{"compound": "bare GaP(110)", "system": "etch step *Ga + *PH2 + HBr(g) → *Ga-Br + PH3(g) (HBr turning PH2 into PH3; once the site has reacted with 2 HBr), 1.25 nm² cell", "method": "r2SCAN+rVV10", "remark": "the saddle covers only a later part of the step", "Ga-Br distance at the transition state (a bond that the reaction forms) [Å]": 2.51, "P-H distance at the transition state (a bond that the reaction forms) [Å]": 1.90, "Br-H distance at the transition state (a bond that the reaction breaks) [Å]": 1.62, "P-Ga distance at the transition state (a bond that the reaction breaks, shorter of two) [Å]": 2.44, "P-Ga distance at the transition state (a bond that the reaction breaks, longer of two) [Å]": 3.45, "lower bound on the transition state's imaginary frequency [cm-1]": 423}
{"compound": "clean AlN(10-10) surface", "system": "ordered monolayer of the thiol C11H24S (R-SH → RS* + H*, R = undecyl, H* on a surface anion), areal density 4.32 nm⁻², 2-molecule supercell", "method": "rev-vdW-DF2", "remark": "this kind of calculation missed its lab check; such tilts were far too large", "mean tilt of the tails from the surface normal [degrees]": 42.5}
{"compound": "clean (0001) surface of hexagonal La2O3", "system": "Hf atom (bonded to 4 Cl, and to O of the surface) of intact adsorbed HfCl4, θ = 0.83 nm⁻²", "method": "r2SCAN ΔSCF on r2SCAN+rVV10 geometries", "remark": "not checked against measurements; a little less sure, as it converged slowly; less sure for a transition metal in a compound", "core-level Hf 4f7/2 binding-energy shift (relative to Hf bonded to 4 Cl in gaseous HfCl4) [eV]": -2.68, "final-state (screening) part of the Hf 4f7/2 shift (relative to Hf bonded to 4 Cl in gaseous HfCl4) [eV]": -1.11}
{"compound": "cubic zirconium carbide (ZrC)", "space_group": "Fm-3m, cubic", "system": "vacancy-mediated migration of Ti, Zr-site substitutional–vacancy pair, vacancy also on the Zr site", "method": "PBEsol on r2SCAN geometries", "remark": "not checked against measurements", "solute-vacancy binding energy (positive if they attract) [eV]": 0.60}
{"compound": "polar o-HfO2 with 12.5% of the cations replaced by Sc and 3.12% of the O sites left vacant as compensation", "system": "(111) film, ε_xx = ε_yy = -2%, single SQS cell (Hf28Sc4O62), lowest unconstrained switching pathway found, 32 f.u. switched", "method": "r²SCAN", "remark": "not checked against measurements", "switching barrier [meV per formula unit]": 33.6}
{"compound": "an As dangling bond (backed by two Ga) with added SH near the interface of Al2O3 on As-terminated GaAs(001)", "system": "0.7 Å into the GaAs from interface 1, the upper As-terminated (001) face of GaAs against Al2O3", "method": "TASK", "remark": "one site in one model; shallow levels aren't counted; a lower structure may be missing; the passivant doesn't stay bonded at the defect; the defect moves or rebonds away from this site", "stable charge across the gap of GaAs [e]": 0.00}
{"compound": "single-silanol-terminated (101) surface of α-cristobalite SiO2 with a hydroxyl density of 4.9 nm⁻²", "system": "etch step (*CH2)Si(CH3)3 + HCl(g) → *CH3 + SiCl(CH3)3(g) (HCl breaking the last Si-C back bond), computational cell spanning 1.63 nm² in the surface plane", "method": "transition-state theory on r2SCAN+rVV10", "remark": "this method missed its lab check on barriers", "log10 of the rate of crossing the barrier in s⁻¹ (from the gas at 1 Torr, per free site, 25 °C)": -9.9, "log10 of the rate of crossing the barrier in s⁻¹ (from the gas at 1 Torr, per free site, 250 °C)": -4.7, "log10 of the rate of crossing the barrier in s⁻¹ (from the gas at 1 Torr, per free site, 600 °C)": -2.0, "log10 of the rate constant of crossing the barrier in s⁻¹ (from the adsorbed state, 25 °C)": -4.3, "log10 of the rate constant of crossing the barrier in s⁻¹ (from the adsorbed state, 250 °C)": 2.8, "log10 of the rate constant of crossing the barrier in s⁻¹ (from the adsorbed state, 600 °C)": 6.6}
{"compound": "ScF3 (bulk)", "space_group": "Pm-3m", "system": "etch reaction ScF3(s) + 3 iPrOH(g) → Sc(OiPr)3(g) + 3 HF(g)", "method": "rev-vdW-DF2//r2SCAN+rVV10", "remark": "only r2SCAN+rVV10 has a lab check's verdict", "overall reaction energy per atom removed [eV]": 4.79}
{"compound": "one Al adatom on the Pt(111) surface biaxially compressed by 1.5%", "method": "GGA-PBEsol", "remark": "not checked against measurements", "hopping diffusion barrier in the easiest direction [eV]": 0.224}
{"compound": "h-BN", "space_group": "P63/mmc", "system": "C on B's site next to N on B's site, at the measured lattice, charge 0, C1 symmetry, atom: the defect's C, with 3 N as neighbours", "method": "r²SCAN", "on-site force constant (stiffest axis, with all other atoms held) [eV/Å²]": 74.1, "on-site force constant (middle axis, with all other atoms held) [eV/Å²]": 49.9, "on-site force constant (softest axis, with all other atoms held) [eV/Å²]": 20.2}
{"compound": "O vacancy near the interface of orthorhombic Hf0.5Zr0.5O2(100) on amorphous SiO2", "system": "5.9 Å into the orthorhombic Hf0.5Zr0.5O2 from interface 1, total charge +2, reaction: H in the O vacancy + H on a nearby anion → the vacancy + H2", "method": "r²SCAN", "remark": "one path at one site in one model; not checked against measurements", "reverse barrier [eV]": 0.12}
{"compound": "the reaction SiH3CH3* → CH3* + SiH3* on Ni/Si-terminated NiSi(111) precovered with 1.9 Me-amd per nm²", "system": "1.54 nm² cell, Me-amd: N,N'-dimethylacetamidinate", "method": "rev-vdW-DF2", "remark": "this method missed its lab check on clean surfaces' barriers; the barrier may be too high, as the path starts above the reactants' lowest state; the layer rearranges into a higher form than its reference, and a lower one may exist; the search may have missed a lower arrangement of the layer; only an estimate, as no saddle converged", "activation barrier from the adsorbed reactant [eV]": 1.73, "energy of the transition state relative to the gas-phase reactant [eV]": 1.36}
{"compound": "gas-phase ligand-exchange TS for Pt(CH2CHCH2)2 + Si2H6 → PtH(CH2CHCH2) + CH2CHCH2SiH2SiH3", "system": "singlet pathway, elementary step 1 of 2", "method": "ωB97X-D3(BJ)", "Si-C distance (bond that the reaction forms) [Å]": 3.38, "Si-C Mayer bond order (bond that the reaction forms)": 0.03}
{"compound": "beta-Ga2O3", "space_group": "C2/m", "system": "Ca on Ga's site next to a vacancy of Ga, on the Ga site with 4 O neighbours at a mean 1.84 Å and the Ga site with 4 O neighbours at a mean 1.84 Å, net spin 3 μB at charge +3 and 4 μB at charge +2", "method": "r²SCAN", "remark": "it has rearranged away from the named sites; the same atoms are lower as another defect; the spin is unsure; one charge is never the lowest (negative U); one vibration describes it poorly; one charge would lose its carrier to a band; from an extrapolated curve; such barriers missed their lab check, and real ones can be far lower", "classical capture barrier from the configuration-coordinate curves (electron capture at charge +3) [eV]": 0.00, "Marcus capture barrier (electron capture at charge +3) [eV]": 0.00}
{"compound": "a-InGaO (In:Ga = 1:5)", "system": "O atom (neighbours Ga at 1.98 Å (which has 6 O), In at 2.11 Å (5 O), In at 2.12 Å (5 O)), defect-free quenched configuration #7, spectral broadening 1 eV, measured ZnO peak used as the energy calibration standard", "method": "r2SCAN with half a core hole", "remark": "such values missed their lab check; a learned potential made the glass", "onset of the O K-edge absorption (where the cross-section reaches 0.25 Mb) [eV]": 531.38, "centroid of the O K-edge absorption (over 528 to 548 eV) [eV]": 538.66, "peak energy of the O K-edge absorption (1st of 5 peaks) [eV]": 532.5, "peak energy of the O K-edge absorption (2nd of 5 peaks) [eV]": 536.3, "peak energy of the O K-edge absorption (3rd of 5 peaks) [eV]": 538.0, "peak energy of the O K-edge absorption (4th of 5 peaks) [eV]": 540.7}
{"compound": "a 5-atom Re cluster on β-Si3N4(10-10) with 4.5 NH2 and 4.5 NH per nm²", "system": "lowest form found, unreacted with the surface", "method": "GGA-PBEsol", "remark": "the same calculation in r2SCAN+rVV10 missed its lab check; may include a change of the surface itself; rests on an intact structure that is metastable against reacting with the surface", "binding energy per atom against isolated adatoms (positive if bound) [eV]": 4.58, "energy to detach one atom as an isolated adatom [eV]": 5.77, "energy per atom relative to the bulk metal [eV]": 3.53, "binding energy per atom against free atoms (positive if bound) [eV]": 5.26, "energy to split into adsorbed clusters of 3 and 2 atoms [eV]": 6.34}
{"compound": "dangling bond on a Ga atom back-bonded to two As and one O, near the interface between Al2O3 and In0.5Ga0.5As(001) terminated by cations", "system": "0.5 Å into the In0.5Ga0.5As from interface 2, the lower cation-terminated (001) face of In0.5Ga0.5As against Al2O3, total charge -1, reaction: Ga-H → H in one of that atom's back bonds", "method": "r2SCAN + transition-state theory with a kT/h prefactor", "remark": "one path at one site in one model; the bonds that change differ from those named; not checked against measurements", "log10 of the zero-point-corrected forward rate per second (at 125 °C)": -2.0, "log10 of the zero-point-corrected forward rate per second (at 400 °C)": 4.3, "log10 of the zero-point-corrected reverse rate per second (at 125 °C)": 8.7, "log10 of the zero-point-corrected reverse rate per second (at 400 °C)": 10.6}
{"compound": "Si(100)-(2×1), with one H on each dimer atom", "system": "etch step (*Si)2(*SiH)SiF + HF(g) + H2O(g) → (*Si)(*SiH)SiF2 + *SiH + H2O(g) (HF breaking the Si-Si back bond, with H2O as the proton's relay; doped with P; P in place of a subsurface Si, two bonds from the site), 1.18 nm² cell", "method": "rev-vdW-DF2//r2SCAN+rVV10", "remark": "not checked against measurements; a state is metallic, and so sensitive to the k-mesh; for very heavy doping, and the dopant's effect is uncertain by about 0.1 eV", "reaction energy (from the separated reactants to the separated products) [eV]": -0.19, "reaction energy (from the separated reactants to the adsorbed products, before desorption) [eV]": -0.56}
{"compound": "C-type yttria", "system": "Y-site Ge paired with O-site N (Ge(Y)–N(O)), charge +3, spin 1/2, on the Y site with 6 O at a mean 2.28 Å, about C1 symmetry, nucleus: O with 1 Ge at 1.93 Å and 3 Y at 2.35 to 2.40 Å, 2.93 Å from the atom with the most spin", "method": "HSE", "isotropic ¹⁷O hyperfine coupling a [MHz]": -3.92, "axial ¹⁷O hyperfine coupling b (A∥ = a + 2b) [MHz]": -2.28, "quadrupole coupling eQVzz/h of ¹⁷O [MHz]": -4.76, "field-gradient asymmetry η": 0.30, "net spin on the atom (in its Voronoi cell) [electrons]": 0.012, "net s spin on the atom (in its PAW sphere) [electrons]": 0.001}
{"compound": "cubic indium phosphide", "space_group": "F-43m, cubic", "system": "P-site N paired with interstitial H (N(P)–H(i)), q = 0, C3v", "method": "HSE06 at r2SCAN's lattice", "bond length H-N (at the defect, 64-site cell, one k-point) [Å]": 1.031}
{"compound": "InP (F-43m) with Hg on 3.12% of the In sites (6.1×10²⁰ cm⁻³)", "system": "periodic array of neutral dopants, at the undoped r2SCAN+rVV10 lattice, no spin-orbit coupling", "method": "HSE06 on r2SCAN geometries", "remark": "not checked against measurements", "shift of the valence band edge on doping (aligned at the host's cores) [eV]": 0.133, "spectral weight kept by the valence band edge [%]": 94, "share of the valence band edge on Hg [%]": 3.6, "shift of the conduction band edge on doping (aligned at the host's cores) [eV]": 0.035, "spectral weight kept by the conduction band edge [%]": 100, "share of the conduction band edge on Hg [%]": 1.1}
{"compound": "the gas-phase dissociative ionization e⁻ + CrO2H(OiPr) → CrO2H⁺ (rearranged) + OiPr + 2 e⁻", "method": "CCSD(T)//ωB97X-D3(BJ)", "remark": "not checked against measurements; some of this molecule's thresholds have a large triples correction; spin-contaminated", "thermochemical threshold energy at 0 K [eV]": 11.75}
{"compound": "surface step Mo(CO)5* → Mo(CO)4* + CO* on molybdenum/silicon-terminated tetragonal MoSi2(110)", "method": "optB88-vdW//rev-vdW-DF2", "remark": "the same calculation in rev-vdW-DF2 missed its lab check; a pose with a barely broken bond is lower; the barrier may be far too high, as the path may not begin at the reactant's lowest pose; no saddle, as the path falls straight to the products", "energy of the proposed path's top above the adsorbed reactant [eV]": 0.23}
{"compound": "added chlorine atom in amorphous TiSi", "system": "averaged over structural models, ZPE neglected", "method": "RPBE on rescaled r2SCAN geometries", "remark": "not checked against measurements; one hop may have a higher saddle; a saddle's energy may be too low, if the glass itself settled; an unconverged hop may be higher; for H in metallic glasses such barriers are mostly above the measured ones; a learned potential made the glass", "activation energy of permeation (per atom, from Cl2 gas) [eV]": 2.47}
{"compound": "S vacancy with added NH near the interface of amorphous HfO2 on single-layer MoS2", "system": "defect depth 1.5 Å from interface 1, host monolayer MoS2", "method": "HISS", "remark": "one site in one model; the passivant doesn't stay bonded at the defect; includes a wider rearrangement of the stack; not checked against measurements", "passivation reaction energy (negative if exothermic) exchanging atoms with N2 molecules and H2 molecules (Fermi level at mid-gap of monolayer MoS2) [eV]": -3.18, "passivation reaction energy (negative if exothermic) from NH3, releasing H2 (Fermi level at mid-gap of monolayer MoS2) [eV]": -1.95}
{"compound": "wurtzite gallium nitride", "system": "Ga-site Au (Au(Ga)), charge -1, spin 1/2, about C3v symmetry, nucleus: Ga with 4 N at 1.95 to 1.96 Å, 5.19 Å from the atom with the most spin", "method": "r2SCAN on HSE06 geometries", "quadrupole coupling eQVzz/h of ⁶⁹Ga [MHz]": 4.62, "net spin on the atom (in its Voronoi cell) [electrons]": 0.000}
{"compound": "atom of manganese replacing aluminum at the coincidence interface joining the (110) face of RuAl to the (0001) face of titanium", "system": "one impurity atom per 1.26 nm², near-coincidence match of 10:18 surface cells, in-plane rotation 5.3°, misfit accommodated by straining the titanium -2.2% and -4.2%", "method": "r²SCAN", "remark": "not checked against measurements; an idealized interface, with no sites tried inside the Ti; a lower structure may exist; a lower, rearranged form isn't counted", "segregation energy from a substitutional site in bulk RuAl (negative if bound) (most stable site) [eV]": -0.02}
{"compound": "chlorinated m-HfO2(-111) with 9.2 Cl/nm²", "system": "ligand transfer Cl* + H(Me2amd) → Me2amd* + HCl (Me2amd = N,N'-dimethylacetamidinate), which hands Me2amd to a top Hf atom (originally bonded to 4 O and 3 Cl), simulation cell with a 1.31 nm² cross-section parallel to the surface", "method": "r2SCAN+rVV10", "remark": "not checked against measurements; a far lower form of the product probably exists; a surface atom is also pulled from its site; includes the strain of a crowded layer", "reaction energy (from the separated reactants to the adsorbed products, before desorption) [eV]": 1.63}
{"compound": "MoF6/wz-ZnO(10-10), hydroxylated (terminal OH: 3.0 nm⁻², bridging OH: 3.0 nm⁻², H2O: 3.0 nm⁻²)", "system": "adsorbed as the whole molecule, 0.75 per square nanometre", "method": "ωB97M-V//r2SCAN+rVV10", "remark": "not checked against measurements; at best metastable, as a reacted form is lower in r2SCAN+rVV10; a bond of the surface opens", "adsorption energy (negative if bound) [eV]": -1.88}
{"compound": "Cr segregated at the Σ5 (210)[001] symmetric tilt grain boundary in fcc Rh", "system": "substituted for the most compressed Rh atom, one solute atom per 0.81 nm² of grain boundary", "method": "r²SCAN", "remark": "this method missed its lab check", "segregation energy from a substitutional site in bulk Rh (negative if bound) [eV]": -0.02}
{"compound": "bare Ni(111)", "system": "surface Ni atom (bonded to 9 Ni, and to Cl of the adsorbate; level with the adsorbate-free surface's top heavy atom; one of 3 alike) beside reacted MoO2Cl2 (split into ClMoO2 (on Ni) and Cl (on Ni)), coverage 1.20 per nm²", "method": "RPBE ΔSCF on r2SCAN+rVV10 geometries", "remark": "its lab check passed, but had no case like this; its calibration, in a metal, may not carry over; other products may be lower; about the mean of a spin-split line", "core-level Ni 2p3/2 binding energy (from the Fermi level, calibrated to one measured line) [eV]": 851.84}
{"compound": "cubic carbon (C)", "space_group": "Fd-3m, cubic", "system": "cleavage along a (111) plane decorated with Li interstitials, 4.56 Li atoms/nm² (1 per 4 primitive surface cells), charge-neutral supercell, cleaved between atomic layers 1.54 Å apart", "method": "r²SCAN", "rigid separation energy (at a rigid opening of 0.25 Å) [J/m²]": 0.723, "rigid separation energy (at a rigid opening of 0.45 Å) [J/m²]": 1.641, "rigid separation energy (at a rigid opening of 0.53 Å) [J/m²]": 2.104, "rigid separation energy (at a rigid opening of 0.65 Å) [J/m²]": 2.795, "rigid separation energy (at a rigid opening of 0.9 Å) [J/m²]": 4.095, "rigid separation energy (at a rigid opening of 1.4 Å) [J/m²]": 5.381}